According to AM05, TiVO4 in I-4m2 has a net magnetic moment of 0.16 μB/atom.